DFT results

Within r2SCAN-D4/SMD//B3LYP-D4, the aqueous cleavage of the Si-O bond of Si(OH)3-OSO2OH (a cluster model of SiO2 in sulfuric acid) by OH⁻ with N(CH3)4⁺ (extra explicit H2O: 3, etchant: 1 mol/L, preassociated, mechanism: associative) (remark: this method missed its lab check) is found to have a Gibbs free energy of the reactant complex relative to the separated reactants at 25 °C of -139.9 kJ mol⁻¹, a ΔG‡(TS1) vs. separated reactants (Si–O formation, 25 °C) of -95.9 kJ mol⁻¹, a relative Gibbs energy of the intermediate adduct (25 °C, separated reactants taken as zero) of -110.4 kJ mol⁻¹ and a G(product complex) − G(separated reactants) at 25 °C of -150.9 kJ mol⁻¹.
aqueous H2O2/HCl oxidation of the edge SiH2-Si bond on an H-terminated Si10 cage representing Si(100) (one-step oxidation by 1 molar preassociated etchant with 3 added explicit waters) was studied in ωB97M-V/C-PCM//B3LYP-D4 (remark: this method missed its lab check), where its Gibbs free energy of the reactant complex relative to the separated reactants at 25 °C equals 33.8 kJ mol⁻¹, its activation Gibbs energy ΔG‡ with respect to separated reactants, 2 Si–O bonds forming as Si–Si and O–O bonds break, with 2 H transfers, 25 °C equals 140.5 kJ mol⁻¹ and its G(product complex) − G(separated reactants) at 25 °C equals -450.0 kJ mol⁻¹.
hydrolysis of the Al–N bond in the AlN cluster model Al(NH2)2(NH3)-NHAl(NH2)2(NH3) by H2O in aqueous solution (pure-water hydrolysis, 3 explicit water molecules added) was studied in r2SCAN-D4/SMD//B3LYP-D4 (remark: this method missed its lab check; includes the metal's uptake of water; the metal may hold too few waters; forms with a further bridge, which can be much lower, were left out), where its Gibbs free energy of the reactant complex relative to the separated reactants at 25 °C equals -210.1 kJ mol⁻¹, its ΔG‡ (Al–N cleavage, 25 °C, vs. separated reactants) equals -176.6 kJ mol⁻¹ and its G(product complex) − G(separated reactants) at 25 °C equals -227.3 kJ mol⁻¹.
the reaction Ge(SiH3)(OH)2-SiH3 + HF + CH3COOH (aq, Ge-Si cleavage, SiGe cluster model) (extra explicit H2O: 3, etchant: 1 mol/L, preassociated, mechanism: associative) was studied in PBE0-D3(BJ)/SMD//B3LYP-D4 (remark: this method missed its lab check), where its Gibbs free energy of the reactant complex relative to the separated reactants at 25 °C equals 10.1 kJ mol⁻¹.
hydrolysis of the Si–O bond in the SiO2 cluster model Si(OH)2F-OSi(OH)3 by H2O in aqueous solution (associative pathway in pure water, 6 extra explicit H2O) was studied in r2SCAN-D4/SMD//B3LYP-D4 (remark: this method missed its lab check), where its Gibbs free energy of the reactant complex relative to the separated reactants at 25 °C equals -14.3 kJ mol⁻¹, its ΔG‡(TS1) vs. separated reactants (Si–O formation, 25 °C) equals 22.1 kJ mol⁻¹, its Gibbs free energy of the first intermediate (adduct) relative to the separated reactants at 25 °C equals 15.7 kJ mol⁻¹, its Gibbs energy ΔG of the 2nd intermediate (addition complex) relative to the infinitely separated reactants at 25 °C equals 24.0 kJ mol⁻¹, its ΔG(TS3, H transfer) vs. separated reactants at 25 °C equals 29.0 kJ mol⁻¹ and its Gibbs free energy of the third intermediate (adduct) relative to the separated reactants at 25 °C equals 33.2 kJ mol⁻¹.
Within PBE0-D3(BJ)/SMD//B3LYP-D4, Si–Si bond oxidation in SiH(SiH3)(OH)-SiH3 (Si cluster model) by aqueous ClO⁻ (+3 explicit H2O, 1 M etchant, 1-step oxidation) (remark: this method missed its lab check) is found to have a Gibbs free energy of the reactant complex relative to the separated reactants at 25 °C of 9.8 kJ mol⁻¹, a Gibbs energy of the transition state relative to the separated reactants (2 Si-O bonds form, Si-Si breaks and O-Cl breaks, 25 °C) of 42.8 kJ/mol and a G(product complex) − G(separated reactants) at 25 °C of -464.5 kJ mol⁻¹.
Within ωB97M-V/SMD//B3LYP-D4, the reaction of aqueous HF plus H3O⁺ that breaks the Ta–N bond in a TaO(OH)2-NHTaO(OH)2 cluster representing the oxidized surface of tantalum nitride (microsolvated by 3 additional H2O, c(preassociated etchant) = 1 mol/L, entering ligand first adds to the metal center) (remark: this method missed its lab check; includes the metal's uptake of water; the metal may hold too few waters; forms with a further bridge, which can be much lower, were left out) is found to have a Gibbs free energy of the reactant complex relative to the separated reactants at 25 °C of -141.0 kJ mol⁻¹ and a G(product complex) − G(separated reactants) at 25 °C of -253.4 kJ mol⁻¹.
Within r2SCAN-D4/SMD//B3LYP-D4, the Si–N bond-breaking step in the wet etching of SiCN (modeled by the Si(CH2SiH3)(OH)2-NHSiH3 cluster) by aqueous HF with HCl (extra explicit H2O: 3, etchant: 1 mol/L, preassociated, mechanism: associative) (remark: this method missed its lab check) is found to have a Gibbs free energy of the reactant complex relative to the separated reactants at 25 °C of 0.7 kJ mol⁻¹, a ΔG‡(TS1) vs. separated reactants (Si–F formation, 25 °C) of 25.4 kJ mol⁻¹, a relative Gibbs energy of the intermediate adduct (25 °C, separated reactants taken as zero) of -13.4 kJ mol⁻¹, a ΔG‡(TS2) with respect to the separated reactants for Si–N bond scission at 25 °C of -9.6 kJ mol⁻¹ and a G(product complex) − G(separated reactants) at 25 °C of -73.8 kJ mol⁻¹.
the aqueous oxidation of the Si-Si bond of SiF3-SiH2BH3⁻ (a cluster model of boron-doped silicon) by H2O2 (extra explicit H2O: 3, etchant: 1 mol/L, reaction type: multistep oxidation) was studied in r2SCAN-D4/SMD//B3LYP-D4 (remark: this method missed its lab check), where its Gibbs free energy of the reactant complex relative to the separated reactants at 25 °C equals 26.9 kJ mol⁻¹, its relative Gibbs energy of the intermediate adduct (25 °C, separated reactants taken as zero) equals 47.9 kJ mol⁻¹, its ΔG‡ of TS2 for Si–O formation with Si–Si cleavage, O–O cleavage and H transfer at 25 °C, measured from the separated reactants equals 35.9 kJ mol⁻¹ and its G(product complex) − G(separated reactants) at 25 °C equals -494.6 kJ mol⁻¹.
Within ωB97M-V/C-PCM//B3LYP-D4, aqueous Ti-O scission with HF as the etching species (Ti(OH)3-OTi(OH)3 cluster for TiO2) (6 extra explicit H2O, [etchant] = 1 M, incoming ligand coordinates to the metal first) (remark: this method missed its lab check; includes the metal's uptake of water; the metal may hold too few waters; forms with a further bridge, which can be much lower, were left out) is found to have a Gibbs free energy of the reactant complex relative to the separated reactants at 25 °C of -33.0 kJ mol⁻¹, a ΔG‡(TS1) vs. separated reactants (Ti–F formation, 25 °C) of 5.2 kJ mol⁻¹, a free energy at 25 °C of the intermediate with the bond unbroken and a new non-aqua ligand on the metal centre, relative to the isolated reactants of -66.9 kJ mol⁻¹, a ΔG‡(TS2) with respect to the separated reactants for Ti–O bond scission at 25 °C of -9.4 kJ mol⁻¹ and a G(product complex) − G(separated reactants) at 25 °C of -15.3 kJ mol⁻¹.
Within r2SCAN-D4/SMD//B3LYP-D4, the aqueous cleavage of the Si-Sb bond of SiF3-SbH2 (a cluster model of antimony-doped silicon) by OH⁻ (3 further explicit waters, etchant at 1 mol/L, associative path) (remark: this method missed its lab check) is found to have a Gibbs free energy of the reactant complex relative to the separated reactants at 25 °C of 32.4 kJ mol⁻¹, a Gibbs free energy of the first intermediate (adduct) relative to the separated reactants at 25 °C of -62.6 kJ mol⁻¹, a ΔG‡(TS2) with respect to the separated reactants for Si–Sb bond scission at 25 °C of -33.2 kJ mol⁻¹, a ΔG of the second intermediate vs. separated reactants (bond broken, new group bound to the center, 25 °C) of -57.6 kJ mol⁻¹, a Gibbs free energy of intermediate 3 (bond cleaved, new group on the central atom) relative to the separated reactants at 25 °C of -46.1 kJ mol⁻¹ and a G(TS4) − G(separated reactants) for H transfer at 25 °C of -42.5 kJ mol⁻¹.
Within ωB97M-V/C-PCM//B3LYP-D4, HF attack on the B-O bond of the [B(OH)3-OSiH3]⁻ cluster, a model of borosilicate glass, in water (dissociative route in 1 M etchant with 3 extra explicit solvent waters) (remark: this method missed its lab check) is found to have a Gibbs free energy of the reactant complex relative to the separated reactants at 25 °C of -4.2 kJ mol⁻¹, a G_rel(TS1), separated-reactant reference, B–O cleavage, 25 °C of 8.2 kJ mol⁻¹, a Gibbs energy of the reaction intermediate referenced to the infinitely separated reactants (after bond scission, with no group in its place, 25 °C) of -34.6 kJ mol⁻¹, a ΔG(separated reactants → transition state 2) for forming the B–F bond at 25 °C of 3.3 kJ mol⁻¹ and a G(product complex) − G(separated reactants) at 25 °C of -20.7 kJ mol⁻¹.